First-principles data

Compound, Symmetry, Case, Method, Remark, Result
Sn3Te4, "R-3m, #166", -, HSE06+D3, "without scattering by electrons; metallic, and in good metals electrons carry most of the heat; the lattice part leaves out scattering by electrons, so may be too high", "a-axis lattice thermal conductivity at room temperature (BTE, HSE06) 2.54 W/(m·K); lattice thermal conductivity κb at room temperature from HSE06 BTE calculations 2.54 W/(m·K); κL along c at room temperature (HSE06, phonon BTE) 1.20 W/(m·K); phonon thermal conductivity in the direction of highest conductivity at room temperature from HSE06 Boltzmann transport calculations 2.54 W/(m·K); direction-averaged LTC in the isotopically pure limit at room temperature (phonon BTE at the HSE06 level) 2.12 W/(m·K)"
stannite CuZn2GaSe4, "I-42m, #121", -, r2SCAN meta-GGA, -, Debye velocity vD 2.65 km s⁻¹; fastest elastic wave speed in any crystal direction 4.79 km s⁻¹; slowest speed of sound in any crystal direction 1.89 km s⁻¹; polycrystalline specific acoustic impedance ρv_L 24.3 MRayl; amorphous limit of the lattice thermal conductivity at room temperature from the Cahill model 0.61 W/(m·K)
CoRu3, "Pm-3m, #221", -, r2SCAN meta-GGA, -, shear elastic modulus 185 GPa; Young's modulus E 455 GPa
ZrGeSb, "P4/nmm, #129", -, G0W0@r²SCAN, -, "G0W0 quasiparticle lifetime of electrons 2 eV above the Fermi level 14.1 fs; electron λ_inel (2 eV, G₀W₀) 6.8 nm; electron λ_inel (5 eV, G₀W₀) 1.0 nm; G0W0 hole lifetime at 2 eV 6.0 fs; inelastic mean free path (IMFP) of 2 eV holes from G₀W₀ 3.1 nm"
BeZnSi2As4, I-4, -, r²SCANh, -, volume per atom 20.1 Å³ per atom
Sr3Au, "Cmcm, #63", -, r2SCAN meta-GGA, -, degree of current spin polarization (negative when minority-spin dominated) 0.00 %; lowest intraband plasma frequency over all polarization directions 2.48 eV; ħω_p (largest principal component) 3.28 eV; ρ0λ 22.5 10⁻¹⁶ Ω m²; ρλ along the best axis 18.9 10⁻¹⁶ Ω m²; ρλ along the worst axis 32.3 10⁻¹⁶ Ω m²
LiCrVO4, "Imma, #74", -, r²SCAN+U, -, volume per atom 10.1 Å³ per atom
BaIr2Ga2, "P4/nmm, #129", -, r2SCAN meta-GGA, -, formation enthalpy -0.53 eV atom⁻¹
Zr3SiO, Cmcm, -, isotropic Eliashberg theory in r²SCAN, -, superconducting Tc within the isotropic approximation to Eliashberg theory 0.0 K
Cu2GeTeSe2, "Cmc21, #36", -, HSEsol, -, calculated electronic band gap 0.84 eV
AgSbTe2, P4/mmm, -, "r²SCAN+rVV10, with independent particles", -, extinction coefficient k of the film at 248 nm 1.86; thin-film refractive index (n) at λ = 248 nm 1.16
Hf3ZrN2, "C2/m, #12", -, anisotropic Eliashberg theory in r²SCAN, -, anisotropic Eliashberg Tc (r2SCAN) 3.0 K
Ba2GeAs2, "P21/c, #14", -, "derived from AMSET without the carriers' screening of phonons (r²SCAN's bands fitted to HSE06's, with spin-orbit coupling), and from the phonons' Boltzmann equation (r²SCAN+rVV10)", -, p-type zT_max at 900 K with κ_lat extrapolated from 300 K 0.53
La3NiSi3(001) surface, "Imm2, #44", -, r2SCAN meta-GGA, -, surface energy 0.60 J m-2
GaNb3N4, "Pm-3m, #221", "wavelength: 800, thickness: 10", "PBEsol, from the optical spectrum", -, plasma frequency ωp of the free electrons 8.19 eV
RhCu2Ga7, "P4/mnc, #128", -, r2SCAN meta-GGA, -, calculated electronic band gap 0.00 eV
SrZrSe3, Pnma, -, Boltzmann equation in r²SCAN, -, "relative coherence contribution to the lattice thermal conductivity at room temperature (BTE, r2SCAN) 15.64 %; κL,max/κL,min at room temperature (r2SCAN, BTE) 2.94; lattice contribution to the thermal conductivity along the least conducting axis at room temperature, calculated by solving the BTE with the r²SCAN functional 0.84 W/(m·K); mode-averaged phonon linewidth normalized by frequency at room temperature with the r2SCAN meta-GGA 2.6 %; r2SCAN direction-averaged lattice thermal conductivity κL at room temperature 1.43 W/(m·K)"
La2Bi4O9(100) surface, "C2, #5", -, r²SCAN+rVV10, -, surface energy 0.16 J m-2
Mg2Nb2VO8, "C2/c, #15", -, r²SCAN+U, -, formation enthalpy -2.94 eV atom⁻¹
SmVO4, "I41/amd, #141", -, r2SCAN meta-GGA, -, highest principal lattice thermal conductivity (LTC) at room temperature from an r2SCAN phonon BTE calculation 10.39 W/(m·K)
CsBa2Bi2O7, "I4mm, #107", -, r2SCAN meta-GGA, -, ρ 7.35 g cm⁻³; E_compound − E_competing phases 8 meV atom⁻¹; E_coh 4.28 eV atom⁻¹; DOS at the Fermi level 0.10 per eV per atom
Mg5SeS4, "R-3m, #166", -, HSE06 hybrid DFT, -, calculated smallest direct gap 3.90 eV; calculated fundamental gap including spin–orbit effects 2.78 eV; ρ 3.02 g cm⁻³; E_compound − E_competing phases 12 meV atom⁻¹
SrFeO4, "I41/a, #88", -, r2SCAN meta-GGA, -, calculated electronic band gap 1.54 eV
Gd5Te7, "P-1, #2", temperature: 300, Boltzmann equation in r²SCAN, -, "mode-averaged phonon linewidth normalized by frequency at room temperature with the r2SCAN meta-GGA 1.1 %; relative coherence contribution to the lattice thermal conductivity at room temperature (BTE, r2SCAN) 3.63 %"
ThAs, "Fm-3m, #225", -, r2SCAN meta-GGA, -, calculated electronic band gap 0.00 eV
chalcopyrite CuBSe2, "I-42d, #122", "gap: HSE06, wavelength: 589, thickness: 500", "r²SCAN+rVV10 with independent particles and HSE06's gap, at long wavelengths", -, index of refraction n(λ → ∞) at the independent-particle level 2.848; long-wavelength birefringence in the independent-particle approximation 0.023
Y2S, "P4/nmm, #129", -, r2SCAN meta-GGA, -, formation enthalpy -1.51 eV atom⁻¹
Ba2CaTeO6, "Fm-3m, #225", -, HSE06 hybrid DFT, -, net magnetization 0.00 μ_B/atom
AgCdAlTe3, "Cm, #8", -, "AMSET without the carriers' screening of phonons (r²SCAN's bands fitted to HSE06's, with spin-orbit coupling)", -, "n-type carrier mobility at 600 K computed with AMSET 171 cm²/(V s); AMSET thermopower at n = 10¹⁹ cm⁻³ and T = 600 K -165 μV K⁻¹; second-best-axis μn at 600 K computed with AMSET 152 cm²/(V s); electron POP scattering rate at 600 K (undoped crystal) 55.6 per ps; polar optical phonon (POP) fraction of intrinsic electron scattering at 600 K 93 %; n-type power factor anisotropy at 600 K (AMSET, best-axis peak over worst-axis value at the same doping) 17.0"
Tl2Ba3O6, "I4/mmm, #139", -, HSE06 hybrid DFT, -, calculated smallest direct gap 1.41 eV; calculated fundamental gap including spin–orbit effects 0.06 eV
ScTaN2, "P63/mmc, #194", -, r2SCAN meta-GGA, -, formation enthalpy -1.87 eV atom⁻¹
InSe3, P1, -, r2SCAN meta-GGA, -, formation enthalpy -0.38 eV atom⁻¹